At the BLYP+SOC level, FeHf4Ir3 [I4/mmm] shows an average DOS within approximately ±0.2 eV of the Fermi level of 0.711 states/eV per atom, a maximum site-projected spin moment of 1.387 μB and a max. abs. orbital moment on a single atom of 0.034 μB.